{"formula": "Nb9O21(PO4)", "sg": "I-4", "case": "F on O's site, site 8g at 0.18 0.78 0.02", "xc": "HSE06", "remark": "By its imaginary polar vibration the perfect crystal would distort at 0 K, and these numbers are for the undistorted form", "(0/+) thermodynamic transition level above the valence band edge [eV]": 3.69, "(0/+) thermodynamic transition level below the conduction band edge [eV]": 0.00}
{"formula": "rhombohedral Ba2Zr7O16", "sg": "#148", "case": "Cl-for-O substitution (Cl_O), 18f (0.01, 0.27, 0.96)", "xc": "HSE06", "remark": "further charges may be stable", "(0/+) thermodynamic transition level above the valence band edge [eV]": 4.82, "(0/+) thermodynamic transition level below the conduction band edge [eV]": 0.61}
{"formula": "Cu2Si0.5Ge0.5Se3", "sg": "#9", "case": "randomly substituted solid solution", "xc": "HSE06", "bandgap to the lowest conduction state at the zone-edge wave vector (0, 1, 0) [eV]": 1.14}
{"formula": "cubic ordered Cd0.25Zn0.75Te", "sg": "#215", "case": "Co-for-Zn substitution (Co_Zn)", "xc": "HSE06", "(-/0) thermodynamic transition level above the valence band edge [eV]": 1.58, "(-/0) thermodynamic transition level below the conduction band edge [eV]": 0.46}
{"formula": "monoclinic HfO2", "sg": "#14", "case": "pair made of a La-for-Hf substitution and a Ca-for-Hf substitution (La_Hf–Ca_Hf)", "xc": "HSE06", "binding energy Eb (positive means attraction) for Fermi level in the middle of the gap [eV]": -0.30, "binding energy Eb (positive means attraction) for Fermi level at the conduction band minimum [eV]": -0.30}
{"formula": "Y3Ru0.5Rh0.5", "sg": "#62", "case": "randomly substituted solid solution", "xc": "r2SCAN", "enthalpy of formation [eV/atom]": -0.40}
{"formula": "rutile NbO2", "sg": "P42/mnm", "case": "(100) surface, ending in O over Nb", "xc": "r2SCAN", "outward shift δz of outer O atoms with respect to mid-slab [Å]": 0.07}
{"formula": "(0 1 0)-oriented monoclinic MnSiO3 surface", "sg": "#15", "case": "outermost layer MnO2, subsurface Mn, from the bulk band edges", "xc": "r²SCAN+U", "ionization potential (IP) [eV]": 5.90}
{"formula": "ZnTe0.756S0.244", "sg": "F-43m", "case": "random alloy", "xc": "r²SCAN+rVV10", "energy of mixing [meV atom⁻¹]": 35.6, "solid-solution interaction parameter W [eV per shared site]": 0.385, "density [g/cm³]": 5.48, "unit-cell volume increase over the Vegard value [%]": -0.2}
{"formula": "Tb5Sb3", "sg": "P63/mcm", "case": "(10-11) surface, ending in half a plane of Tb over Sb", "xc": "r²SCAN+rVV10", "workfunction [eV]": 3.14}
{"formula": "(0 1 0)-oriented monoclinic SrCa6Ag2 surface", "sg": "#12", "case": "outermost layer Ca (out of SrCa6Ag2), subsurface SrCa5Ag2 (out of SrCa6Ag2) and SrCa6Ag2", "xc": "r2SCAN", "workfunction [eV]": 2.72}
{"formula": "(0001)-oriented C14 Laves phase TiCr2 surface", "case": "outermost layer Ti, subsurface Cr", "xc": "r2SCAN", "workfunction [eV]": 3.62}